Computed values

Sc7Pd2Se2 (Imm2) by r²SCAN → density of states at the Fermi energy 0.83 per eV per atom
Y2Rh6P (Fm-3m) by r²SCAN (remark: metallic, and in good metals electrons carry most of the heat) → K/G 3.16, longitudinal speed of sound 5.26 km/s, transverse wave speed cT 2.48 km/s, average acoustic velocity 2.79 km/s, TD 328 K, theoretical minimum κL 0.89 W/mK